Computed values

We ran DD-PBE0 on HSE06 geometries on the Cd_Ga–v_N pair in wurtzite gallium(III) nitride (charge +1, spin 1/2, about Cs symmetry, nucleus: Ga with 4 N at 1.89 to 1.96 Å, 3.18 Å from the atom with the most spin) (remark: this charge is never the stable one; the sign means little, as η is near 1) and found that its nuclear quadrupole coupling constant (NQCC) of gallium-69 is -13.7 MHz. We ran r²SCAN on HSE06 geometries on the point defect Ta_Ga in beta-gallium(III) oxide (space group C2/m) (charge +1, spin 1/2, on the Ga site with 6 O at a mean 2.00 Å, about Cs symmetry, nucleus: Ga with 6 O at 1.91 to 2.08 Å, 3.14 Å from the atom with the most spin, mean of 2 alike) (remark: sensitive to the k-mesh) and found that its nuclear quadrupole coupling constant (NQCC) of gallium-69 is 7.30 MHz and its spin-up minus spin-down electron count in the atom's Voronoi cell is 0.023 electrons.